When SnSi$_{2}$Ge$_{3}$(11-20) surface in P3m1, No. 156 (8.0 Å film with H-terminated surfaces) is calculated with DFT-LDA, the conduction band minimum below the vacuum level is 3.55 eV.

We ran GGA-PBE on the (010) surface of M'-YTaO4 in P2/c (5.4 Å film) and found that its conduction band minimum below the vacuum level is 3.00 eV.

When an isolated sheet of lead tin oxide PbSnO$_{2}$ in P2$_{1}$/m, No. 11 (1-layer) is calculated with r2SCAN meta-GGA, the conduction band minimum below the vacuum level is 1.94 eV.

We ran GGA-PBE on the (11-20) surface of Ge3SSeTe in P3m1 (9.9 Å film) and found that its conduction band minimum below the vacuum level is 4.11 eV.

We ran r2SCAN meta-GGA on Rb$_{2}$ClI(110) surface in P4/mmm, No. 123 (11.7 Å thin film) and found that its conduction band minimum below the vacuum level is 1.17 eV.

When $\mathrm{P_{S}}$ in a sheet of MoSSe (8.33% P doping) is calculated with HSE06@PBE, the conduction band minimum below the vacuum level is 5.27 eV.

When Al$_{3}$PAs$_{2}$(010) surface in Imm2, No. 44 (12.0 Å thin film) is calculated with LAK, the conduction band minimum below the vacuum level is 4.10 eV.

When the (010) face of magnesium cadmium zinc sulfide MgCd$_{2}$ZnS$_{4}$ in Cm, No. 8 (4.0 Å thin film) is calculated with PBEsol+D3, the conduction band minimum below the vacuum level is 3.34 eV.

Experiment gives InN (P63mc) an electron affinity of 5.8 eV (approximate value). We ran PW91 on wurtzite indium nitride(11-20) surface (7.1 Å thin film) and found that its conduction band minimum below the vacuum level is 4.86 eV.

We ran GGA-PBE on $\mathrm{Hf_{Sn}}$ in a sheet of titanium tin sulfide TiSn$_{2}$S$_{6}$ (1 of 6 replaced) (remark: doubtful: the cells may differ in a second way, such as a distortion that only some of them made, so their differences needn't come from the stated change) and found that its conduction band minimum below the vacuum level is 5.79 eV.

We ran GGA-PBEsol on the (11-20) face of magnesium zinc oxide MgZnO$_{2}$ in R3m, No. 160 (8.1 Å thin film) and found that its conduction band minimum below the vacuum level is 3.71 eV.

When a sheet of Ge3Si3P4As2 is calculated with GGA-PBE (remark: doubtful), the conduction band minimum below the vacuum level is 3.87 eV.

When a (10-10) film of AlAs (about 14 Å thick, with P for the outermost As) is calculated with GGA-PBE, the conduction band minimum below the vacuum level is 3.76 eV.

We ran GGA-PBEsol on the (010) face of indium aluminum nitride InAlN$_{2}$ in Pna2$_{1}$, No. 33 (10.0 Å thin film) and found that its conduction band minimum below the vacuum level is 4.30 eV.

We ran GGA-PBE on the (100) face of lead tin selenide Pb$_{4}$SnSe$_{5}$ in I4/mmm, No. 139 (8.8 Å thin film) and found that its conduction band minimum below the vacuum level is 3.64 eV.

We ran optB88-vdW on the (11-20) surface of Pb2TeS in R-3m (10.9 Å film) and found that its conduction band minimum below the vacuum level is 4.28 eV.